BEEF-vdW run on orthorhombic GeIrTi [Pnma, #62], H_i^{×} center, 24-atom cell finished: mean density of states in a window of roughly ±0.4 eV centred on EF = 0.658 states/eV per atom
DFT (r2SCAN) run on tetragonal GeNiPd [P4/nmm, #129], Au_Pd center, 12.5% Au finished: lattice parameter a = 3.643 Å, lattice parameter c = 6.182 Å, average distance from the dopant site to its 13 nearest neighbors = 2.873 Å, relative change in volume per atom = 1.362 %
DFT (r2SCAN) run on orthorhombic Mo2Nb3W3 [Immm, #71], (100)-oriented surface, 9.0 Å film finished: average nearest-neighbor distance ⟨dNN⟩ = 2.688 Å, film thickness t from the outermost nuclear positions = 6.919 Å, shortest interatomic distance = 2.637 Å
WC run on rhombohedral H2HfSe [R3m, #160] finished: volume = 11.7 Å^3/atom
SevenNet-0 (machine-learned potential) run on L12 FePd3 [Pm-3m, #221], vanadium dopant on an iron site, 1 in 8 finished: substitution energy E_sub = -0.75 eV
DFT-PBEsol run on PbFCl-type terbium oxide chloride finished: volume = 16.5 Å^3/atom
DFT (r2SCAN) run on orthorhombic Ga6LaNi2Pt2 [Amm2, #38] finished: density = 9.984 g/cm3, average nearest-neighbor distance ⟨dNN⟩ = 2.541 Å, lattice parameter a = 3.977 Å, cell length b = 7.165 Å, lattice parameter c = 12.43 Å, mean interatomic distance between platinum and its 8 nearest neighbouring atoms = 2.644 Å
DFT-PBEsol run on V6RuPd [Pm-3], neutral V-on-Ru antisite, 32-atom cell finished: mean density of states in a window of roughly ±0.4 eV centred on EF = 0.994 states/eV per atom
PET-OMat-S (machine-learned potential) run on orthorhombic BiIn2Te [Cmcm, #63], (001)-oriented surface, 12.4 Å film finished: γ_surf = 0.12 J m⁻²
hybrid DFT (HSE06) run on monoclinic CuInPd4 [C2/m, #12], (110)-oriented surface, 10.4 Å film finished: mean density of states in a window of roughly ±0.2 eV centred on EF = 0.291 states/eV per atom
MACE-MPA-0 (machine-learned potential) run on trigonal Co2Cu9Sb [P-3m1, #164] (remark: not the ground state) finished: bulk modulus K = 121 GPa
hybrid DFT (HSE06) run on tetragonal GePd9Ti2 [P4/mmm, #123], Au_Pd center (site 3 of 4), 1 in 36 finished: substitution energy E_sub = 0.60 eV
r2SCAN+rVV10 run on monoclinic ordered WS0.25Te1.75 [Cm, #8], S_i^{×} center, 24-atom cell, from the pure elements finished: formation enthalpy = 1.40 eV
DFT-PBEsol run on orthorhombic trihafnium tetranitride [Pnma, #62] finished: calculated band-gap energy = 0.92 eV [observed: Hf3N4 (cubic (c-Hf3N4), I-43d): band gap 1.8 eV]
DFT-PBEsol run on cubic CaInMgSc [F-43m, #216] finished: mean density of states in a window of roughly ±0.4 eV centred on EF = 0.690 states/eV per atom
PBEsol+SOC run on Co2Pt2Ni5 [C2/m] finished: net spin moment = 0.83 μB/atom
SCAN+rVV10 run on orthorhombic Ag2Cl3Rb [Immm, #71], (100)-oriented surface, 8.5 Å film finished: ionization potential = 5.57 eV
hybrid DFT (HSE06) run on tetragonal GaIn2SeTe2 [I4mm, #107], Vac_Te^{×} center (next to 4 Ga and 2 In), 30-atom cell finished: mean density of states in a window of roughly ±0.4 eV centred on EF = 0.271 states/eV per atom
DFT (LDA) run on tetragonal IrNi5Zn4 [P4/mmm, #123], (101)-oriented surface, 10.4 Å film (remark: doubtful: it includes the strain energy of another functional's geometry) finished: γ_surf = 2.96 J m⁻²
DFT-PBEsol run on AgF12Nb2, Br_F center (site 3 of 6) in a sheet, 1 in 24 finished: calculated max. energy gap near EF = 2.997 eV, calculated energy separation between the highest filled and lowest empty states = 0.670 eV
DFT (r2SCAN) run on monoclinic As3Ga6P2Sb [Cm, #8], (010)-oriented surface, 17.9 Å film finished: γ_surf = 0.65 J m⁻²
DFT (r2SCAN) run on trigonal GeSi2Ti3Zr3 [P31m, #157], vanadium dopant on a titanium site, 1 in 9 finished: mean density of states in a window of roughly ±0.4 eV centred on EF = 0.625 states/eV per atom
DFT (LDA) run on monoclinic Al6Ga10PS2Se13 [Pm, #6], close pair finished: calculated energy separation between the highest filled and lowest empty states = 0.000 eV
optPBE-vdW run on Ti3MoAlCo [Amm2] (remark: doubtful: it includes the strain energy of another functional's geometry) finished: formation enthalpy = -0.31 eV atom⁻¹